Computed values

We ran PBEsol on a (0001)-oriented surface of Fr3As (P63/mmc) (22.7 Å film) and found that its E_surf is 0.14 J m⁻².